Calculated properties

hydroxylated wurtzite ZnO(10-10) slab with surface densities of 3.0 terminal OH, 3.0 bridging OH and 3.0 H2O per nm², C atom (in C9H21O3Ti; bonded to H, O and 2 C; one of 3 alike) of the adsorbed product of the step O-H* + Ti(OiPr)4 → O-Ti(OiPr)3* + iPrOH, adsorbate coverage of 0.75 per nm² | r2SCAN ΔSCF on r2SCAN+rVV10 geometries (remark: its lab check passed, but had no case like this; the product may have lower forms) | binding energy E_b of the carbon 1s level with respect to the vacuum level of the surface without adsorbates (calibrated to one measured line): 291.16 eV
SiO2(101) (α-cristobalite, single SiOH: 4.9 nm⁻²), C atom (in C9H17N2O3Zr; bonded to H, O and 2 C; one of 2 alike) of the adsorbed product of the step O-Zr(C5H5)(NMe2)2* + O3 → O-Zr(NMe2)2(C5H5O3)* (earlier: ZrCp(NMe2)3 binds at O-H and loses NMe2 as HNMe2), adsorbate coverage of 0.61 per nm² | PBEsol ΔSCF on r2SCAN+rVV10 geometries (remark: its lab check passed, but had no case like this; the product may have lower forms) | binding energy E_b of the carbon 1s level with respect to the vacuum level of the surface without adsorbates (calibrated to one measured line): 292.35 eV